Simulation summary

At the PBEsol level, wurtzite Zn$_{0.67}$Mg$_{0.33}$O:Y with 12.5% cation-site substitution and 6.25% of cation sites vacant for charge compensation (stress-free, one quasi-random Zn23Mg16Y6O48 cell) (remark: not checked against measurements) shows a thickness coupling coefficient kt² of 14.4 %.

According to r2SCAN+rVV10//rev-vdW-DF2, the Al(CH$_{3}$)F* fragmentation step giving AlF* + CH$_{3}$* on an Mo(110) slab (remark: this method puts whole depositions too far uphill) has a surface reaction energy ΔE, each adsorbate in its own cell of -0.67 eV.

At the detailed balance with unit sticking on r2SCAN+rVV10//rev-vdW-DF2 level, surface-bound N$_{2}$ on (001)-oriented, Mo/N-terminated beta-phase Mo$_{2}$N (remark: the same calculation in rev-vdW-DF2 missed its lab check on binding energies) shows a log10(k$_{des}$/s⁻¹) at 200 °C of 1.1, a log10(k$_{des}$/s⁻¹) at 300 °C of 3.8 and a log10(k$_{des}$/s⁻¹) at 400 °C of 5.7.

At the CCSD(T)//PBE0-D3(BJ) level, the gas-phase reaction Al(OtBu)3 + H2O → Al(OH)(OtBu)2 + tBuOH (remark: not checked against measurements) shows an enthalpy change of the reaction at 298 K of 4.7 kJ mol⁻¹.

According to PBEsol, Ag_2 cluster on 1L-WS$_{2}$ (unreacted with the surface) (remark: the same calculation in r2SCAN+rVV10 missed its lab check) has an energy of the heaped or upright form less the flat-lying form of -0.03 eV.

According to r2SCAN+rVV10, polar orthorhombic HfO$_{2}$ (space group Pca2₁) ((111) film at +1% biaxial strain, uniform polarization reversal through the tetragonal structure) (remark: not checked against measurements) has an activation barrier for ferroelectric switching of 80.7 meV per formula unit, a spontaneous polarization P$_{s}$ (half the switched charge along c) of 51.6 μC cm⁻² and a projection of the spontaneous electric polarisation onto the film normal of 29.7 μC cm⁻².

At the PBEsol on HSE06 geometries level, substitutional chromium in silicon (charge -1, spin 3/2, about C3v symmetry, nucleus: Cr with 4 Si at 2.43 Å, part of the defect and with the most spin) (remark: transition-metal guests' couplings missed their lab check; the orbital term is left out, and may be large) shows a ⁵³Cr isotropic hyperfine parameter a of 7.41 MHz and a ⁵³Cr dipolar hyperfine coupling A$_{dip}$ (A∥ = A$_{iso}$ + 2A_dip) of -0.46 MHz.

According to ωB97X-D3(BJ), the transition state of the gas-phase ligand exchange IrF6 + Zn(C2H5)2 → Ir(C2H5)F5 + Zn(C2H5)F (quartet path, step 2 of 2) has a separation of the zinc and fluorine atoms between which the reaction forms a bond of 1.88 angstrom and a bond order (Mayer) of the Zn–F bond formed on going from reactants to products of 0.46.

According to HSE06 (partly with r2SCAN force constants) + T-matrix and Boltzmann transport, tin replacing magnesium in magnesium oxide (neutral, 1e20 defects/cm³) (remark: the same calculation in r2SCAN missed its lab check) has a lattice thermal conductivity reduction at 300 K of 34 % and an additional thermal resistivity at 300 K of 9.3 m K/kW.

According to RPBE//rev-vdW-DF2, the reaction CH3CHCH2* → CH3CHCH* + H* on Al-terminated γ-TiAl(110) has a forward activation barrier from the adsorbed reactant of 0.98 eV and a transition-state level on the energy profile, with the gas-phase reactant as zero of 1.06 eV.

According to rev-vdW-DF2, AlCp(CH$_{3}$CH(CH$_{2}$)CH$_{3}$)2(ad) → Al(CH$_{3}$CH(CH$_{2}$)CH$_{3}$)2(ad) + Cp(ad) on Al$_{3}$Sc(111) (Al/Sc-terminated) (remark: this method missed its lab check) has a forward activation barrier from the adsorbed reactant of 0.04 eV and a transition-state level on the energy profile, with the gas-phase reactant as zero of -1.54 eV.

At the r2SCAN level, an O atom (neighbours Zn at 2.03 Å (which has 5 O), Zn at 2.09 Å (4 O), In at 2.15 Å (5 O), In at 2.27 Å (5 O); 2.82 Å from the defect) at an O vacancy (charge +1; the missing O was bonded to 3 In and 1 Ga; nearest metals In at 2.1 Å, In at 2.3 Å, Ga at 2.3 Å, In at 2.5 Å and Ga at 3.4 Å) in amorphous InGaZnO4 (remark: a learned potential made the glass; it may ionize in a larger cell; this form is never the stable one in HSE06) shows a s-projected atomic spin population (PAW sphere) of 0.006 electrons and an on-site p spin magnetisation within the PAW radius of 0.033 electrons.

At the RPBE//PBE0-D3(BJ) level, the gas-phase reaction CH3C(CH2)NC(CH3)NCCH2 → CH3C(NH)NCCH2 + CH2CCH2 (remark: not checked against measurements) shows a molar reaction enthalpy at 298 K of 101.8 kJ mol⁻¹.

According to CCSD(T)//ωB97X-D3(BJ), dissociative ionization of gaseous SiBr$_{2}$I$_{2}$ into SiBr$_{2}$I + I⁺ + 2 e⁻ by electron impact (remark: not checked against measurements) has a thermodynamic energy threshold E$_{thr}$ at 0 K of 13.12 eV.

According to r2SCAN, magnesium replacing hafnium next to nitrogen replacing oxygen in ordered Hf$_{0.5}$Zr$_{0.5}$O$_{2}$ (space group No. 7) (an ordered alloy, in its lowest form at each charge) (remark: not checked against measurements) has a minimum principal component of the elastic dipole tensor, charge state +3, Fermi level at the valence band maximum (positive for expansion) of 3.9 eV, a median eigenvalue of P$_{ij}$ for q = +3 and E$_{F}$ = E$_{v}$ (positive = lattice expansion) of 7.2 eV and a maximum eigenvalue of the elastic dipole tensor P$_{ij}$ for q = +3 and E$_{F}$ = E$_{VBM}$ (positive = expansive) of 16.6 eV.

According to rev-vdW-DF2, a pseudomorphic Re film on Hf(0001) (remark: the same calculation in r2SCAN+rVV10 missed its lab check on wetting) has a differential formation energy per atom of monolayer 1, unstrained bulk metal reference (wetting if negative) of 1.19 eV, a formation energy per atom of monolayer 2 relative to the unstrained bulk metal of 0.64 eV, a formation energy per atom of monolayer 3 relative to the unstrained bulk metal of 0.69 eV, a first-monolayer wetting energy per unit area relative to the bulk metal (negative = wetting) of 2.17 J m⁻², an adsorption energy per atom of the first monolayer, free-atom reference (positive = exothermic) of 6.90 eV and a subsurface burial energy of the first monolayer, per atom (negative if burial is favored) of -0.88 eV.

According to B2GP-PLYP-D3(BJ)//ωB97X-D3(BJ), the gas-phase dissociative ionization e⁻ + HNEt2 → CH3CHNHCH2CH3 + H⁺ + 2 e⁻ (parent molecule: diethylamine) (remark: this method's mean absolute error is over its lab check's limit) has a thermodynamic energy threshold E$_{thr}$ at 0 K of 17.35 eV.

According to HSE06-D3//r2SCAN+rVV10, BI$_{3}$ adsorbed on the α-cristobalite SiO$_{2}$ (101) surface (4.9 single silanols nm⁻²) (coverage 0.61 per nm², intact) (remark: the same calculation in r2SCAN+rVV10 missed its lab check) has an electronic adsorption energy ΔE$_{ads}$, exothermic negative of -1.22 eV.

According to LDA, Hf$_{0.5}$Zr$_{0.5}$O$_{2}$, polar orthorhombic Pca21 structure, O sublattice 1.56% vacant with no charge compensation ((001) film at +2% biaxial strain, one quasi-random Hf16Zr16O63 cell, single domain, axis 1 the long one and 3 along the polarization as counted from fluorite) (remark: not checked against measurements) has a C$_{44}$ of 87 GPa, a C$_{55}$ of 86 GPa and a C$_{66}$ of 119 GPa.

According to r2SCAN on r2SCAN+rVV10 geometries, a surface Zn atom (bonded to 4 O; 1.3 Å below the adsorbate-free surface's top heavy atom; one of 2 alike) beside intact adsorbed acetic acid on hydroxylated wurtzite ZnO(0001) surface with 5.6 OH per nm² in bridge sites (coverage 0.92 per nm²) (remark: the slab has an unscreened polarization field; at best metastable, as a reacted form is lower; a bond of the surface opens) has a ground-state Bader charge of Zn of 1.29 e, an atoms-in-molecules (AIM) charge on Zn with the core vacancy present and its charge counted of 1.87 e and a CLS_max − CLS_min for Zn 2p3/2 over like atoms (initial state) of 0.16 eV.

According to r2SCAN on r2SCAN+rVV10 geometries, a C atom (in C7H20NSi, which has no bond to the surface; bonded to 2 H, C and N; one of 2 alike) of reacted SiMe3(NEt2) (turned into C7H20NSi (with H from the slab, with no bond to the surface)) on Ru(0001), with a full layer of H in fcc hollows (coverage 0.99 per nm²) (remark: other products may be lower) has a ground-state Bader charge of C of 0.21 e and a CLS_max − CLS_min for C 1s over like atoms (initial state) of 0.22 eV.

According to PBEsol + Boltzmann transport with a constant relaxation time, B2 ScPt (space group Pm-3m) (r2SCAN structure) (remark: the same calculation in r2SCAN missed its lab check on Hall coefficients for a constant mean free path; the lattice has imaginary phonons at 295 K in one or more functionals) has a low-field Hall coefficient R$_{0}$ at T = 295 K of -0.085 ×10⁻¹⁰ m³/C.

According to BEEF-vdW on rescaled rev-vdW-DF2 geometries, outward migration of hydrogen at the Ni/Si-terminated (010) surface of NiSi (axes b < a < c, 1.7 H atoms/nm², from its most stable site up to 2.15 Å deep to that on the surface) (remark: not checked against measurements) has an overall activation energy (no ZPE) of 0.13 eV.

According to optB88-vdW//r2SCAN+rVV10, the reaction C2H5S* + H2O → EtSH + OH* at a full inhibitor layer of ethanethiol (bound by EtSH → C2H5S* + ½ H2; 6.1 per nm²) on Cu(111) (clean surface) (1.48 nm² cell) (remark: r2SCAN+rVV10 missed its lab check on layers' densities and losses) has a ΔE$_{rxn}$ (separated reactants → adsorbed products) of 0.80 eV, an overall energy change of reaction from isolated reactants to isolated products of 1.71 eV, a ΔE$_{rxn}$ (separated reactants → separated products, surface annealed) of 1.24 eV and a ΔE$_{des}$ (gaseous product) of 0.91 eV.